Calculated properties

B3LYP-D4/C-PCM predicts that the intermediate in the aqueous cleavage of the Ga-O bond of Ga(OH)F(H2O)-OGa(OH)2(H2O) (a cluster model of Ga2O3) by H2O2 (keeping its O-O bond) (3 further explicit waters, etchant at 1 mol/L, a path on which the metal first binds the new group; at this point: with the bond whole and a new group other than water on the metal) has a d(Ga–O) for the bond to the leaving group of 1.909 Å.
r²SCAN on HSE06 geometries gives a C_O center in low quartz (SiO2) (charge 0, spin 1, about C1 symmetry, nucleus: C with 2 Si at 1.79 Å, part of the defect and with the most spin) a N↑ − N↓ in the atom's Voronoi cell of 1.698 electrons.